{"compound": "AgMg2InTe4", "space_group": "I-42m", "method": "r²SCAN", "powder SHG coefficient [pm/V]": 32.1, "largest second-harmonic generation d coefficient for all-parallel polarisations [pm/V]": 43.9, "Miller's delta [pm/V]": 0.176}